Calculated properties

At the r2SCAN+rVV10 level, a substrate-free Hf0.5Zr0.5O2 film 4 cation layers thick, cut parallel to the (100) plane of the tetragonal P42/nmc crystal (orientation given in the axes of a 3.6 × 3.6 × 5.2 Å cell, Hf planes alternating with Zr planes, both faces clean) (remark: not checked against measurements; the film left that phase as it relaxed, and what it became depends on the search) shows a bond length averaged over cation layer 1 as counted from each of the two surfaces of 2.106 angstrom and a bond length averaged over cation layer 2 as counted from each of the two surfaces of 2.126 angstrom.
According to r2SCAN+rVV10, a vacuum-separated ZrO2 (111) slab containing 5 cation layers and constructed from the monoclinic structure (space group P21/c) (NH3 uptake: 1 per 49 Å² per face) (remark: not checked against measurements) has a bond length averaged over cation layer 1 as counted from each of the two surfaces of 2.131 angstrom, a bond length averaged over cation layer 2 as counted from each of the two surfaces of 2.139 angstrom and a bond length averaged over cation layer 3 as counted from each of the two surfaces of 2.141 angstrom.
According to r2SCAN+rVV10, a substrate-free HfO2 film 2 cation layers thick, cut parallel to the (110) plane of the tetragonal P42/nmc crystal (indexed with a = 3.6 Å, b = 3.6 Å, c = 5.2 Å, slab cell relaxed in plane at fixed symmetry, per-area values normalized to the as-cut area, no adsorbates) (remark: not checked against measurements; the film left that phase as it relaxed, and what it became depends on the search) has a bond length averaged over cation layer 1 as counted from each of the two surfaces of 2.160 angstrom.